First-principles data

1. MgFeO4 [Pnc2], at the lattice parameters of MgRuO4: DFT (r2SCAN) lowest optical phonon frequency at Γ (imaginary shown as negative) -64.31 1/cm
2. dry ice (carbon dioxide): HSE06+D3 lowest optical phonon frequency at Γ (imaginary shown as negative) 58.57 1/cm